DFT results

cubic K₃CuO in Pm3̄m | r²SCAN | density: 2.24 g/cm³ | energy relative to competing phases: 255 meV atom⁻¹ | atomisation energy per atom: 2.32 eV atom⁻¹
monoclinic NaZr₂N₃ in C2/m | r²SCAN (remark: without LO-TO splitting) | highest Γ-point phonon frequency: 642 cm⁻¹
cubic Na₃YF₆ in Fm3̄m | HSE | calculated band-gap energy: 7.34 eV
hexagonal Na₆CdO₄ in P6₃mc | r²SCAN | density: 3.34 g/cm³ | energy relative to competing phases: 38 meV atom⁻¹ | atomisation energy per atom: 3.05 eV atom⁻¹
Cs2AsP2 in Fmmm | r²SCAN | effective mass of electrons: 1.15 m_e
Cs4Na3Ac7O14 in R3m | r²SCAN | net magnetization: 0.00 Bohr magnetons per atom
cubic Ba₂AuBi in Fm3̄m | r²SCAN+rVV10 | mean atomic volume: 35.5 Å³/atom
orthorhombic LiCa₂AgAs₂ in Pmc2₁ | HSE | calculated band-gap energy: 0.98 eV